Computed values

Formula  Space group  Case  Functional  Remark  Calculated bandgap energy [eV]  experimental value
Fr2K2OCl2  I4/mmm  -  PBE0-1/3  -  3.59  -
Zr3S4Se2  C2/m  on the lattice of Sn3S4Se2  HSE06+D3(BJ)  -  1.34  -
B19 MoRh  -  sheared by +3% between the [100] and [001] axes  MS-PBEl  -  0.00  unstrained MoRh (phase not stated): band gap = 0 eV (a metal, no gap)
AgAuZnCl4  I-4  -  DFT-HSE06  -  2.84  -
Y2IrSi  Amm2  +1% [001] uniaxial strain  HISS  -  0.00  -
Rb2TaSBr5  I4mm  -  rev-vdW-DF2  -  1.57  -
K2Ba2BiSb  P-4m2  superlattice with 1/1 periodicity  DFT-r2SCAN  -  1.30  -
Ga4SbAs3  P-43m  -  LC-ωPBE  -  5.12  GaAs0.75Sb0.25 (alloy, F-43m): band gap = 1.08 eV (film, 300 K, photoemission)
Mg4PtZnGe2  P-6m2  -  r2SCAN+SOC  -  0.00  -
Zn3SeTe2  P63mc  -  DFT-HSE06  -  1.56  -
In2GaAs2Bi  Cm  -  HISS  -  0.00  -
Ga5Sb3Te3  Pmm2  -  LAK  -  0.45  -
ZrTi  P-3m1  2 + 2 superlattice  optPBE-vdW  -  0.00  -
Cs2NaInH6  Fm-3m  -  DFT (LDA)  -  0.39  -
NaSrCdBi  F-43m  -  DFT-HSE06  doubtful: the gap is so narrow that the bands may be crossed or inverted  0.10  -
BaCaSnF8  Cm  -  DFT-HSE06  -  6.72  -